Calculated properties

Within RPBE ΔSCF on r²SCAN+rVV10 geometries, a C atom (bonded to 3 H and N; one of 8 alike) of intact adsorbed Zr(NMe2)4 on Si-terminated bare CoSi₂(111) surface (outermost trilayer Si-Co-Si) (0.91 nm⁻² coverage) (remark: its lab check passed, but had no case like this) is found to have a core-level C 1s binding energy (from the Fermi level, calibrated to one measured line) of 285.42 eV.
Within r²SCAN ΔSCF on r²SCAN+rVV10 geometries, a C atom (in C2H4O; bonded to 3 H and C) of reacted MeCHO (inserted into a surface Si-O bond) on amorphous SiO2 with 4.1 OH per nm² (coverage 0.69 per nm²) (remark: its lab check passed, but had no case like this; one small patch, and a learned potential made the glass; the surface is metastable, as it has a lower form; other products may be lower) is found to have a core-level C 1s binding energy (from the vacuum level of the adsorbate-free surface, calibrated to one measured line) of 290.47 eV.